DFT results

## RbLaMo2O8 (rubidium lanthanum molybdenum oxide) in P4/nnc
r2SCAN results
E_f: -2.63 eV per atom

## Ag3TiSe4 (silver titanium selenide) in P-43m
r2SCAN+rVV10 results
E_f: -0.46 eV per atom